Calculated properties

1. Na$_{3}$RhH$_{4}$ (space group Cmcm): r2SCAN meta-GGA average Na Bader charge 0.82 e, average Rh Bader charge -0.45 e, average H Bader charge -0.50 e
2. RbYSe$_{2}$ (space group P6$_{3}$/mmc): r²SCAN+rVV10 average Rb Bader charge 0.79 e, average Y Bader charge 1.98 e, average Se Bader charge -1.38 e
3. MnPd12In3 (space group P4/mmm): r2SCAN meta-GGA average Mn Bader charge 0.97 e, average Pd Bader charge -0.29 e, average In Bader charge 0.85 e
4. rubidium silanide (space group P2$_{1}$/m): r2SCAN meta-GGA average Rb Bader charge 0.83 e, average Si Bader charge 1.36 e, average H Bader charge -0.73 e
5. Ba2Pt4BiSb3 (space group P-4m2): r²SCAN+rVV10 average Ba Bader charge 1.30 e, average Pt Bader charge -0.98 e, average Bi Bader charge 0.40 e, average Sb Bader charge 0.30 e
6. Ba3Pa2PuAs6 (space group C2/m): r²SCAN+rVV10 average Ba Bader charge 1.28 e, average Pa Bader charge 1.90 e, average Pu Bader charge 1.54 e, average As Bader charge -1.53 e
7. MoNi14Cu (space group P4/mmm): r2SCAN meta-GGA average Mo Bader charge 0.72 e, average Ni Bader charge -0.06 e, average Cu Bader charge 0.10 e
8. gamma-Ba$_{4}$Ta$_{2}$O$_{9}$ (space group P6$_{3}$/m): r2SCAN meta-GGA average Ba Bader charge 1.60 e, average Ta Bader charge 2.91 e, average O Bader charge -1.36 e
9. CeMoO4Cl (space group P21/c): r²SCAN+U average Ce Bader charge 2.25 e, average Mo Bader charge 2.84 e, average O Bader charge -1.09 e, average Cl Bader charge -0.75 e
10. Sm$_{4}$Si$_{2}$O$_{7}$S$_{3}$ (space group I4$_{1}$/amd): r2SCAN meta-GGA average Sm Bader charge 2.14 e, average Si Bader charge 3.31 e, average O Bader charge -1.61 e, average S Bader charge -1.32 e
11. Ag$_{2}$MnTi$_{2}$S$_{6}$ (space group P$\bar{3}$1m): r2SCAN meta-GGA average Ag Bader charge 0.54 e, average Mn Bader charge 1.30 e, average Ti Bader charge 1.86 e, average S Bader charge -1.01 e
12. C6H5AgN2O2S (space group P2_12_12_1, #19): r²SCAN+rVV10 average Ag Bader charge 0.67 e, average C Bader charge 0.62 e, average O Bader charge -1.25 e, average N Bader charge -1.28 e, average H Bader charge 0.10 e, average S Bader charge 0.17 e
13. Ca$_{2}$Ni$_{3}$Ge$_{2}$ (space group C2/m): r2SCAN meta-GGA average Ca Bader charge 1.35 e, average Ni Bader charge -0.48 e, average Ge Bader charge -0.64 e
14. C$_{2}$H$_{5}$FeN$_{2}$O$_{2}$S (space group P2$_{1}$/c): r²SCAN+rVV10 average Fe Bader charge 1.03 e, average C Bader charge -0.04 e, average O Bader charge -0.44 e, average N Bader charge 0.04 e, average H Bader charge 0.04 e, average S Bader charge -0.35 e
15. ErFeB4 (space group Pbam): r2SCAN meta-GGA average Er Bader charge 1.71 e, average Fe Bader charge 0.47 e, average B Bader charge -0.55 e
16. MgMoRu2 (space group Fm-3m): r2SCAN meta-GGA average Mg Bader charge 1.59 e, average Mo Bader charge 0.62 e, average Ru Bader charge -1.11 e